Simulation summary

bare (10$\bar{1}$0) face of AlN, surface Al atom (bonded to 3 N, and to C of the adsorbate; 0.1 Å below the adsorbate-free surface's top heavy atom) beside the adsorbed product of the step SiMe3(NMe2) → SiMe3* + NMe2*, areal coverage of 1.08 per square nanometer | r2SCAN on r2SCAN+rVV10 geometries (remark: the product may have lower forms) | net Bader charge of the aluminum atom in the ground state: 2.39 e | Bader atomic charge q(Al) in the core-hole final state, hole charge counted: 2.64 e
one Al atom on a free-standing octahedral (1T) PtSe$_{2}$ monolayer missing one Se atom from the upper face and a nearest Se atom from the lower face, at the site where it adsorbs | r2SCAN+rVV10 | Bader charge of Al: 2.02 e | site-projected moment of Al (Hirshfeld scheme): 0.04 Bohr magnetons | total magnetisation: 1 Bohr magnetons | nearest-neighbour Al–Pt distance: 2.32 Å
bare (110) face of RuAl, surface Al atom (bonded to 6 Ru and 4 Al, and to Cl of the adsorbate; 0.1 Å below the adsorbate-free surface's top heavy atom; one of 3 alike) beside reacted Si2Cl6 (split into Cl3Si2 (on Ru) and 3 × Cl (on Al and Ru)), areal coverage of 1.00 per square nanometer | r2SCAN on r2SCAN+rVV10 geometries (remark: other products may be lower) | net Bader charge of the aluminum atom in the ground state: 1.95 e | Bader atomic charge q(Al) in the core-hole final state, hole charge counted: 0.66 e | range of initial-state Al 2p3/2 core-level shifts among like atoms (max − min): 0.33 eV
bare NiAl(110), surface Al atom (bonded to 6 Ni and 4 Al, and to Co of the adsorbate; level with the adsorbate-free surface's top heavy atom) beside intact adsorbed Co(CO)3(NO), coverage 1.08 per nm² | r2SCAN on r2SCAN+rVV10 geometries | net Bader charge of the aluminum atom in the ground state: 1.71 e | Bader atomic charge q(Al) in the core-hole final state, hole charge counted: 0.06 e